Calculated properties

[RPBE + transition-state theory with r2SCAN vibrations] adsorbed Si atom on Lu-terminated LuSi(010) (CrB type), without reconstruction, thermodynamically most stable termination (remark: the same calculation in r2SCAN missed its lab check on pure metals' adatoms; this ideal face wouldn't be stable in equilibrium): base-10 logarithm of the defect diffusion coefficient (cm²/s) across [001] at 300 °C = -18.4
[r2SCAN + transition-state theory with r2SCAN vibrations] Hf_ad on Al-terminated D0_22-Al3Hf(101), without reconstruction, thermodynamically most stable termination (remark: this method missed its lab check on pure metals' adatoms; its lowest form is Hf on Al's site plus Al adatom; a lower path may exist; may include the magnetism of the slab's underside; uses lower magnetic states in which it wasn't relaxed): base-10 logarithm of the defect diffusion coefficient (cm²/s) across [010] at 300 °C = -15.0, log10(δD_s / cm³ s⁻¹) at 100 °C across [010], stoichiometric crystal = -48.1, log10(δD_s / cm³ s⁻¹) at 300 °C across [010], stoichiometric crystal = -34.8, log10(δD_s / cm³ s⁻¹) at 400 °C across [010], stoichiometric crystal = -31.1
[PBEsol + transition-state theory with r2SCAN vibrations] Au vacancy on Al-terminated P21/m AuAl(001), most stable ideal bulk termination, β = 92° cell setting (remark: the same calculation in r2SCAN missed its lab check on pure metals' adatoms; its lowest form is Au vacancy plus Al on Au's site plus Au on Al's site; a lower path may exist; may depend on the cell's size; may not be converged with the cell's size; this ideal face wouldn't be stable in equilibrium): base-10 logarithm of the defect diffusion coefficient (cm²/s) across [010] at 300 °C = -12.2
[PBEsol + transition-state theory with r2SCAN vibrations] tetragonal Al3V in I4/mmm, #139, complex of one V atom on an Al site and one Al vacancy, Strukturbericht D0_22 (remark: the same calculation in r2SCAN missed its lab check on diffusion in compounds; uses lower magnetic states in which it wasn't relaxed): log10 of the defect diffusivity in the basal plane in cm²/s at 300 °C = -11.8
[r2SCAN + transition-state theory with r2SCAN vibrations] ScSi in Cmcm, Si on Sc's site paired with one Sc vacancy (remark: this method missed its lab check on diffusion in compounds; its lowest form is 2 × Sc vacancy plus Si interstitial; a lower path may exist): lg D of the migrating defect in the [001] direction (c axis), D in cm² s⁻¹, 300 °C = -18.0
[RPBE + transition-state theory with r2SCAN vibrations] molybdenum vacancy on the (321) face of body-centered cubic molybdenum, unreconstructed surface (remark: the same calculation in r2SCAN missed its lab check on pure metals' adatoms): log10 of the [-111]-direction defect diffusion coefficient in cm²/s at 300 °C = -10.5, log10 of the surface mass-transport diffusivity δD (cm³/s) at 100 °C along [-111] = -29.7, log10 of the surface mass-transport diffusivity δD (cm³/s) at 300 °C along [-111] = -22.6, log10 of the surface mass-transport diffusivity δD (cm³/s) at 400 °C along [-111] = -20.7
[r2SCAN + transition-state theory with r2SCAN vibrations] orthorhombic IrSi in Pnma, #62, V_Si center (remark: this method missed its lab check on diffusion in compounds; the perfect crystal would probably distort at 0 K; a lower path may exist; the crystal distorts easily, so it may depend on the cell; an unusually small prefactor, for which the harmonic approximation is untested): lg D of the migrating defect in the [001] direction (c axis), D in cm² s⁻¹, 300 °C = -16.5
[RPBE + transition-state theory with r2SCAN vibrations] hexagonal TaSi2 in P6222, #180, V_Si center (remark: the same calculation in r2SCAN missed its lab check on diffusion in compounds): log10 of the defect diffusivity in the basal plane in cm²/s at 300 °C = -6.7
[r2SCAN + transition-state theory with r2SCAN vibrations] the Al vacancy on Al-terminated CsCl-type OsAl(100), ideal cut, lowest-energy termination (remark: this method missed its lab check on pure metals' adatoms; uses lower magnetic states in which it wasn't relaxed): log10 of the defect diffusion coefficient in cm²/s at 300 °C = -15.3, log10 of the surface diffusion coefficient for mass transport times layer thickness, δD_s in cm³/s, at 100 °C for the stoichiometric crystal = -45.9, log10 of the surface diffusion coefficient for mass transport times layer thickness, δD_s in cm³/s, at 300 °C for the stoichiometric crystal = -32.8, log10 of the surface diffusion coefficient for mass transport times layer thickness, δD_s in cm³/s, at 400 °C for the stoichiometric crystal = -29.2
[r2SCAN + transition-state theory with r2SCAN vibrations] Hf vacancy on the Hf/Si-terminated (110) surface of FeB-type HfSi, unreconstructed surface (remark: this method missed its lab check on pure metals' adatoms; another, rearranged cut of this plane is lower; this ideal face wouldn't be stable in equilibrium): log10 of the [001]-direction defect diffusion coefficient in cm²/s at 300 °C = -34.1
[r2SCAN + transition-state theory with r2SCAN vibrations] adsorbed atomic Cu on the Al-terminated surface of (11-1)-oriented C2/m CuAl, topmost atoms moved to the most stable positions found in the ideal cut's cell, axes with β = 125° (remark: this method missed its lab check on pure metals' adatoms; another, rearranged cut of this plane is lower; this form of the face wouldn't be stable in equilibrium): base-10 logarithm of the defect diffusion coefficient (cm²/s) across [1-10] at 300 °C = -11.4, log10(δD_s / cm³ s⁻¹) at 100 °C across [1-10], stoichiometric crystal = -30.1, log10(δD_s / cm³ s⁻¹) at 300 °C across [1-10], stoichiometric crystal = -23.0, log10(δD_s / cm³ s⁻¹) at 400 °C across [1-10], stoichiometric crystal = -21.1
[r2SCAN + transition-state theory with r2SCAN vibrations] TiSi2 in Fddd, Ti vacancy, with a the shortest axis and c the longest (remark: this method missed its lab check on diffusion in compounds): log10 D_d ∥ b (defect diffusivity in cm²/s, T = 300 °C) = -33.9